Simulation summary

At the PBEsol on HSE06 geometries level, the Be_Si–B_C complex in 4H-SiC (4H polytype, charge -2, spin 1/2, on the hexagonal site of Si and the quasi-cubic site of C, about Cs symmetry, nucleus: Be with 3 C at 1.85 Å and 1 B at 2.12 Å, part of the defect, 2.12 Å from the atom with the most spin) shows a ⁹Be isotropic hyperfine interaction constant a of -4.28 MHz, an axial hyperfine constant (A∥ − a_iso)/2 of the ⁹Be nucleus of -3.04 MHz, a ⁹Be nuclear quadrupolar coupling constant C_Q of 1.01 MHz and a Voronoi spin population of the atom of 0.154 electrons. At the HSE06 hybrid DFT level, Be on Al's site next to Hf on Al's site in wurtzite AlN (space group P63mc) (charge -1, spin 1/2, about C1 symmetry, nucleus: Be with 4 N at 1.77 to 1.94 Å, part of the defect, 2.92 Å from the atom with the most spin) shows a ⁹Be isotropic hyperfine interaction constant a of -0.71 MHz, an axial hyperfine constant (A∥ − a_iso)/2 of the ⁹Be nucleus of -0.21 MHz, a ⁹Be nuclear quadrupolar coupling constant C_Q of 0.42 MHz, a quadrupole asymmetry parameter of 0.84, a Voronoi spin population of the atom of 0.004 electrons and a local p-channel spin population (PAW-sphere projection) of 0.001 electrons.